First-principles data

With ωB97M-V with measured sublimation enthalpies, we obtain for the reaction Mo(PhMe)2(g) + 14 HCOOH(g) → Mo(s) + 28 CO(g) + 22 H2(g) (remark: this method missed its lab check) a heat of reaction at 298 K (ΔH) of 21.24 eV.